Simulation summary

Q: What does DFT-PBEsol give for the (11-20) facet of silver indium selenide (P3m1, #156) (4.3 Å film)?
A: The surface formation energy is 0.20 J/m2.

Task: estimate the DFT-PBEsol result for aluminum at a substitutional site (Al<sub>Ge</sub>) in hexagonal-diamond germanium (P6<sub>3</sub>/mmc, #194) (1 in 36).
Answer: unit-cell parameter a 4.000 angstrom, c lattice constant 6.632 angstrom, ⟨d⟩ from the doped site to its 4 NNs 2.460 angstrom and change in average atomic volume -0.046 %

Task: estimate the DFT (r2SCAN) result for gallium incorporated on the scandium sublattice (Ga<sub>Sc</sub>) in YScIn<sub>2</sub>N<sub>4</sub> (R-3m, #166) (1 in 4).
Answer: unit-cell parameter a 3.326 angstrom, c lattice constant 31.80 angstrom, ⟨d⟩ from the doped site to its 6 NNs 2.245 angstrom and change in average atomic volume -0.729 %

Q: What does DFT-PBEsol give for Mg8Te3SSe4 (R-3m)?
A: The compression modulus is 59 GPa.

Task: estimate the GFN1-xTB (tight binding) result for SnGe5Si10 (P1).
Answer: polycrystalline longitudinal sound velocity 6.177 km s⁻¹, speed of sound (shear waves, polycrystal) 3.384 km s⁻¹ and elastic Debye temperature θ<sub>D</sub> 393.8 K

Task: estimate the DFT-PBE result for the (111) facet of tungsten (10.9 Å film).
Answer: DOS within ~0.2 eV of E<sub>F</sub> 0.488 states/eV per atom

Task: estimate the DFT-PBEsol result for the (100) facet of D022 vanadium trialuminide (5.6 Å film).
Answer: work function φ 4.48 eV

Q: What does PBE+D3(BJ) give for a two-dimensional structure of In<sub>2</sub>NCl (Pmn2<sub>1</sub>, #31) (1 layer)?
A: The cleavage energy is 0.34 J/m2.

Q: What does DFT-PBE give for the (001) surface of PtPb4 (Ccce) (6.7 Å film)?
A: The work function φ is 3.73 eV.

Q: What does hybrid DFT (HSE06) give for the (001) facet of gamma-stannous fluoride (P4<sub>1</sub>2<sub>1</sub>2, #92) (10.3 Å film) (remark: doubtful: the step to a band edge, which was taken from another method's bands, may not hold here)?
A: The ionization energy is 6.18 eV.

Task: estimate the PET-OMat-S (machine-learned potential) result for ordered TiSi<sub>0.5</sub>Ge<sub>0.5</sub> (P-6m2, #187).
Answer: heat of formation -0.40 eV/atom

Q: What does DFT-PBEsol give for the (100) surface of GeZrO4 (Cmmm) (6.5 Å film)?
A: The EA is 6.18 eV.

Task: estimate the AM05 result for the (11-20) facet of rhombohedral lithium niobate (R3c, #161) (7.7 Å film).
Answer: EA 4.09 eV
In experiments on LiNbO3 (R3c), the electron affinity is 1.5 eV.

Task: estimate the r²SCAN+rVV10 result for Fe<sub>3</sub>Co<sub>2</sub>Al (P4/mmm, #123).
Answer: DOS within ~0.4 eV of E<sub>F</sub> 0.631 states/eV per atom, spin polarization around the Fermi energy -56.49 % and largest atomic spin magnetic moment 2.950 Bohr magnetons

Q: What does DFT (r2SCAN) give for the (010) facet of monoclinic sodium hydroxide (P2<sub>1</sub>/m, #11) (5.1 Å film)?
A: The computed band gap is 3.09 eV.

Task: estimate the DFT-PBE result for the (001) facet of orthorhombic dicalcium stannide (4.8 Å film).
Answer: surface formation energy 0.79 J/m2